First-principles data

## LaRuAsO (space group P4/nmm)
r2SCAN+rVV10 results
density: 7.65 g/cm³
energy above competing phases: -132 meV/atom
cohesive energy: 6.32 eV/atom
states at Fermi level: 0.22 per eV per atom

## CoCsF4 (space group P4/mmm, No. 123)
DFT-PBE results
density: 4.28 g/cm³
energy above competing phases: 23 meV/atom
cohesive energy: 3.91 eV/atom

## BaCo2(AsO4)2 (BCAO) (space group R-3, No. 148)
DFT-r2SCAN results
density: 5.21 g/cm³
energy above competing phases: 1 meV/atom
cohesive energy: 4.81 eV/atom

## MnLiGe (space group P21/m, No. 11)
DFT-r2SCAN results
density: 4.65 g/cm³
cohesive energy: 3.16 eV/atom
states at Fermi level: 0.273 per eV per atom

## AgBaYTe3 (space group Cmcm)
DFT-PBE results
density: 6.04 g/cm³
energy above competing phases: -28 meV/atom
cohesive energy: 3.92 eV/atom

## LiBC4N4 (lithium tetracyanoborate) (space group P-43m, No. 215)
DFT-r2SCAN results
density: 1.22 g/cm³
energy above competing phases: 442 meV/atom
cohesive energy: 5.77 eV/atom
measured: density 1.228 g/cm³ (cubic, calculated from X-ray cell)

## AgNa2Br3 (space group P-3m1, No. 164)
optB86b-vdW results
density: 4.29 g/cm³
energy above competing phases: 11 meV/atom

## RbAl2F7 (space group P4/mmm)
DFT-r2SCAN results
density: 3.48 g/cm³
energy above competing phases: 7 meV/atom
cohesive energy: 5.14 eV/atom

## wolframite-type nickel molybdate (space group P2/c, No. 13)
r2SCAN+U results
density: 5.69 g/cm³
energy above competing phases: -65 meV/atom

## Sm2Mo2C3 (space group C2/m)
DFT-r2SCAN results
density: 8.01 g/cm³
energy above competing phases: 12 meV/atom
states at Fermi level: 0.45 per eV per atom

## Ba2Fe4Cr2O11 (space group C2)
r2SCAN+U results
density: 4.82 g/cm³
energy above competing phases: 22 meV/atom

## CrVO3 (space group R3c)
r2SCAN+U results
density: 5.05 g/cm³
energy above competing phases: 3 meV/atom

## Fe2NI (space group Pna21, No. 33)
r2SCAN+rVV10 results
density: 5.82 g/cm³
energy above competing phases: 202 meV/atom
cohesive energy: 4.05 eV/atom

## ScCuSi2 (space group P4/nmm)
DFT-r2SCAN results
density: 4.41 g/cm³
energy above competing phases: 159 meV/atom
cohesive energy: 4.71 eV/atom
states at Fermi level: 0.42 per eV per atom

## VMoO5 (vanadyl molybdate) (space group P4/nmm, No. 129)
r2SCAN+U results
density: 3.90 g/cm³
energy above competing phases: 21 meV/atom

## SnPdSb (space group F-43m, No. 216)
DFT-r2SCAN results
density: 8.20 g/cm³
cohesive energy: 3.57 eV/atom
states at Fermi level: 0.56 per eV per atom

## VSr4O5 (space group R-3m, No. 166)
r2SCAN+U+rVV10 results
density: 5.24 g/cm³
energy above competing phases: 91 meV/atom

## Pb7MgPr (space group F-43m, No. 216)
r2SCAN+rVV10 results
density: 9.83 g/cm³
energy above competing phases: 197 meV/atom
states at Fermi level: 0.54 per eV per atom

## NbCoF6 (space group P-1, No. 2)
r2SCAN+U results
density: 3.99 g/cm³
energy above competing phases: 39 meV/atom

## NiSc4As (space group I422, No. 97)
DFT-PBE results
density: 4.35 g/cm³
energy above competing phases: 90 meV/atom
cohesive energy: 4.63 eV/atom
states at Fermi level: 1.49 per eV per atom

## Be2B2O5 (space group Ima2, No. 46)
DFT-r2SCAN results
density: 2.66 g/cm³
cohesive energy: 6.42 eV/atom

## FeMnCs2Cl6 (space group C2/m, No. 12)
r2SCAN+rVV10 results
density: 3.75 g/cm³
cohesive energy: 3.65 eV/atom

## CsCl-type MnV
DFT-r2SCAN results
density: 6.68 g/cm³
cohesive energy: 4.17 eV/atom
states at Fermi level: 0.62 per eV per atom

## HfK2Te3 (space group C2/m, No. 12)
DFT-PBE results
density: 4.92 g/cm³
cohesive energy: 3.55 eV/atom

## cubic perovskite cesium zinc trifluoride
DFT-r2SCAN results
density: 5.65 g/cm³
energy above competing phases: 34 meV/atom
cohesive energy: 3.71 eV/atom

## HoBi2O4Cl (space group P4/mmm)
r2SCAN+rVV10 results
density: 8.66 g/cm³
energy above competing phases: -82 meV/atom

## SnCu4Mg (space group F-43m, No. 216)
DFT-PBE results
density: 7.42 g/cm³
energy above competing phases: -38 meV/atom
cohesive energy: 3.26 eV/atom
states at Fermi level: 0.16 per eV per atom

## CsSrBr3 (cesium strontium bromide) (space group Pnma, No. 62)
r2SCAN+rVV10 results
density: 3.84 g/cm³
energy above competing phases: 19 meV/atom
cohesive energy: 3.72 eV/atom

## Y2LaGe6 (space group P42/nmc, No. 137)
DFT-r2SCAN results
density: 6.26 g/cm³
energy above competing phases: 48 meV/atom
cohesive energy: 4.60 eV/atom
states at Fermi level: 0.36 per eV per atom

## Pt3Fe (space group I4/mmm, No. 139)
DFT-r2SCAN results
density: 18.09 g/cm³
energy above competing phases: 49 meV/atom
cohesive energy: 5.68 eV/atom
states at Fermi level: 0.78 per eV per atom
measured: Pt3Fe (isoferroplatinum, Pm-3m): density 18.41 g/cm³ (calculated from X-ray cell)

## CuLuSrS3 (space group Cmcm, No. 63)
DFT-PBE results
density: 5.48 g/cm³
energy above competing phases: -46 meV/atom
cohesive energy: 4.75 eV/atom

## Sn2GaKSe6 (space group P1, No. 1)
r2SCAN+rVV10 results
density: 4.58 g/cm³
energy above competing phases: 23 meV/atom
cohesive energy: 3.41 eV/atom